Calculated properties

crystal	symmetry	case	theory	N(E) within ~0.4 eV of EF [states/eV per atom]
Hf2TiTaN	P4/mmm	neutral Hf-on-Ta antisite, 30-atom cell	DFT-HSE06	0.508
Ti₆TaSiC₄	P6̄m2, #187	-	MS-B86bl	0.446
SnGe₁₅	P4̄2m, #111	In_{Ge} center (site 1 of 6), 3.33% In doping	DFT-PBEsol	0.115
Mg3Pt2PdGa3	P31m	neutral Pt vacancy, 27-atom cell	r2SCAN+D3(BJ)-ATM	0.314
Y₃Pt₈Cu	P1, #1	-	DFT-PBEsol	0.577
ZrRu₂Si₂	I4/mmm, #139	V_{Si}⁰ center, calculated in a cell of 25 atoms	DFT-PBEsol	0.561
Ca₃In₁₂Sn	P4/mmm, #123	Cd_{In} center (site 1 of 5), on 1 of 24 sublattice sites	DFT-r2SCAN	0.445
Mg₂Rh	P6̄2m, #189	Ag_{Mg} center (12-fold site), on 1 of 18 sublattice sites	DFT-HSE06	0.268
NaBa₃N	P6₃/mmc, #194	Bᵢ⁰ center, calculated in a cell of 30 atoms	DFT-r2SCAN	0.747
TiTaCoRuAl₄	Pmm2, #25	-	DFT-HSE06	0.446
tetragonal IrLaSiN	P4/nmm	bismuth dopant on an iridium site, site fraction 1/8	HLE17	0.787
HfTiS2Se2	P2/m	-	vdW-DF-C09	0.195